First-principles data

We ran DFT-LDA on CuCrTe2 in R-3m, no. 166 (remark: doubtful: it includes the strain energy of another functional's geometry) and found that its formation energy is 0.34 eV per atom. When CdHgAs2P2 in C2, no. 5 (1 + 1 superlattice) is calculated with M11-L, the theoretical energy band gap is 0.55 eV. We ran DFT-LDA on chalcopyrite magnesium silicon arsenide in I-42d, no. 122 and found that its electron effective mass is 0.34 m_e. We ran GFN1-xTB (tight binding) on In3P2As in I-4m2, no. 119 and found that its isotropic shear modulus μ (Hill approximation) is 20.86 GPa, its VRH-averaged elastic modulus E is 56.29 GPa, its stiffness matrix element C11 is 95.58 GPa, its stiffness matrix element C12 is 38.89 GPa, its stiffness matrix element C13 is 52.62 GPa and its stiffness matrix element C33 is 81.67 GPa. We ran PBEsol+DMFT on Fe4Pt6CoNi in P4/mmm (1 + 1 superlattice) and found that its largest screened d-shell local moment in the paramagnetic phase is 2.668 μB and its maximum equal-time d-shell moment is 2.873 μB. We ran DFT (PBEsol) on Zn2SnPbPBi2Sb in P1, no. 1 (1 + 1 superlattice) and found that its cell volume per atom is 30.6 Å^3/atom. We ran r2SCAN+D3(BJ) on In2SeSH2 in Pm, no. 6 (2 + 2 superlattice) and found that its cell volume per atom is 23.3 Å^3/atom. We ran r2SCAN meta-GGA on Ru2Co2Cu2AlGa in P4mm (1 + 1 superlattice) (remark: doubtful) and found that its cell volume per atom is 12.3 Å^3/atom.